Simulation summary

When a primary Si recoil in Si2N2O (sinoite, axes c < b < a, struck atom with 3 N and 1 O bonds, 200-atom supercell at 0 K, kick about 3° off the outward extension of one bond, away from its neighbour, 68° from aiming at a bonded neighbour, 81° from the c axis, straight-line impact parameter 1.6 Å relative to the N atom 0.7 Å ahead, single MD run after a 42.8 eV kick) is calculated with PBEsol on r2SCAN geometries (remark: not checked against measurements), the trajectory maximum of E_pot − E_pot(perfect crystal) is 32.68 eV.
When a primary B recoil in BN in F-43m (E_PKA = 39.1 eV, single run, coordination 4 N, 184-atom box, 0 K, recoil angle ≈3° to [111] and 3° to a PKA-to-neighbor bond vector, impact parameter b = 0.1 Å for N 1.6 Å ahead) is calculated with PBEsol on r2SCAN geometries (remark: not checked against measurements), the trajectory maximum of E_pot − E_pot(perfect crystal) is 28.21 eV.